PET-OMat-S (machine-learned potential) gives N1 S1 Y2 in #194 a lowest optical phonon at the zone centre (negative if imaginary) of 83.93 cm⁻¹.
PBEsol predicts that Hg1 Mg1 Sn2 Te4 in #10 has a volume of 28.8 Å³/atom.
PET-MAD-S 1.6 (machine-learned potential) gives Na1 Pd2 in #227 a longitudinal speed of sound in a polycrystal of 4.381 km/s, a transverse speed of sound in a polycrystal of 2.327 km/s and an elastic Debye temperature of 297.2 K.
M06-SX predicts that PdO2 in P63mc (+1.5% biaxial strain in the (0001) plane, other dimensions held) has a calculated band gap of 3.00 eV.
r2SCAN predicts that Be1 Se6 Zn5 in #156 has a volume of 21.8 Å³/atom.
LDA gives Al4 As4 Co1 Se1 in #160 a net moment of 0.26 μB/atom.
r2SCAN gives Ag1 Au2 Zn1 in #225 (at 16 GPa) a density of states within about 0.2 eV of the Fermi level of 0.242 states/eV per atom and a mean Fermi velocity of 14.87 10⁵ m/s.
r2SCAN predicts that PbCd3S4 in I-42m has a density of 5.046 g/cm³, a mean distance to the nearest neighbour of 2.586 Å, a lattice constant a of 6.077 Å, a lattice constant c of 11.99 Å and a mean distance from S to its 4 nearest neighbours of 2.625 Å.
WC predicts that Au1 Ga1 Ti1 in #216 (on the lattice of HfAuGa) (remark: without LO-TO splitting) has a top optical phonon of 188 cm-1.
HISS predicts that Al1 In1 P1 Sb1 in #160 (on the lattice of InAlAsSb) has a calculated smallest direct gap of 0.551 eV.
WC gives Cd3ZnO4 in P-43m (+1% biaxial strain in the (110) plane, other dimensions held) (remark: without LO-TO splitting) a top optical phonon of 486 cm-1.
MACE-MPA-0 (machine-learned potential) predicts that Lu1 N4 Zr3 in #65 has an energy of formation of -1.81 eV/atom.